r²SCAN predicts that intermetallic Ba$_{2}$AuAl$_{2}$ (No. 166) (remark: doubtful) has a DOS within ~0.2 eV of E$_{F}$ of 0.880 states/eV per atom.

r2SCAN+D3(BJ) predicts that TiPt$_{2}$Se$_{4}$Te$_{2}$ (No. 164) (uniaxially strained by -2% along [11-20]) has a length of lattice vector a of 3.787 Å, a unit cell dimension c of 16.77 Å, a ρ of 8.155 g/cm³, a mean nearest-neighbor separation of 2.574 Å, a shortest Pt–neighbor distance in the first coordination shell of 2.536 Å and a distance from platinum to the furthest atom in its first coordination sphere of 2.628 Å.

PBEsol+D3(BJ) predicts that InGa2N3 (P3m1) has a volume of 12.7 Å^3/atom.

HSEsol gives Al$_{3}$BAs$_{4}$ (No. 38) a calculated E$_{g}$^dir of 1.165 eV.

HISS predicts that intermetallic TaMo$_{3}$Ni$_{2}$ (No. 42) has a calculated energy gap of 0.00 eV.

GGA-PBEsol predicts that InSb2O4Br (P4/mmm) has a volume of 15.5 Å^3/atom.

r²SCAN gives cesium sodium molybdenum oxide (Cs$_{3}$NaMo$_{2}$O$_{8}$) (No. 164) a volume of 20.5 Å^3/atom.

HSE predicts that Ti4AuAg (Cmmm) has an enthalpy of formation of -0.21 eV atom⁻¹.

PET-MAD-S 1.6 (machine-learned potential) gives intermetallic Ta$_{8}$Pd (No. 139) a volume of 17.6 Å^3/atom.

r²SCAN predicts that SrSe3 (Pc) has an enthalpy of formation of -1.14 eV atom⁻¹.

PET-MAD-S 1.6 (machine-learned potential) predicts that niobium titanium carbide (Nb$_{2}$TiC$_{3}$) (No. 71) has an enthalpy of formation of -0.84 eV atom⁻¹.

PET-OMAD-S (machine-learned potential) predicts that cesium aluminum silicide (CsAlSi) (No. 194) has a volume of 31.7 Å^3/atom.

optPBE-vdW gives intermetallic IrNiCu$_{2}$ (No. 25) a calculated energy gap of 0.00 eV.

DFT-LDA predicts that lanthanum yttrium scandium antimonide (LaY$_{3}$Sc$_{4}$Sb$_{4}$) (No. 107) (remark: doubtful: it includes the strain energy of another functional's geometry) has an enthalpy of formation of -0.94 eV atom⁻¹.

r²SCAN gives Ba2OTe (P4/nmm) an enthalpy of formation of -2.51 eV atom⁻¹.

DFT-LDA gives Y$_{2}$SbTe (No. 166) a volume of 27.7 Å^3/atom.